## Gd3MnCl [P3m1, trigonal]
PBE results
formation energy: -0.60 eV atom⁻¹

## Cs2CuO2 [Immm]
r2SCAN results
formation energy: -0.95 eV atom⁻¹

## Th3PaO8 [P4/mmm, tetragonal]
r2SCAN results
formation energy: -4.09 eV atom⁻¹

## CsUTeSe [R-3m, rhombohedral]
PBE results
formation energy: -1.02 eV atom⁻¹

## Rb3Mg4Sb5O18 [C2, monoclinic], no spin
r2SCAN+rVV10 results
formation energy: -2.06 eV atom⁻¹

## Th2RuSi3 [C2221]
r2SCAN results
formation energy: -0.84 eV atom⁻¹

## hcp Ge [P6_3/mmc, hexagonal]
r2SCAN results
formation energy: 0.57 eV atom⁻¹

## cubic double perovskite La2CoMnO6 [Fm-3m]
PBE results
formation energy: -2.41 eV atom⁻¹

## Gd2Pd5Ag [P4/mmm, tetragonal]
r2SCAN results
formation energy: -0.78 eV atom⁻¹

## RuBr2Cl6 [P-1, triclinic]
r2SCAN results
formation energy: -0.44 eV atom⁻¹

## NaTl2VSe4 [I-42m, tetragonal]
r2SCAN+rVV10 results
formation energy: -0.78 eV atom⁻¹

## La2HfO5 [C2/c], no spin
r2SCAN results
formation energy: -3.75 eV atom⁻¹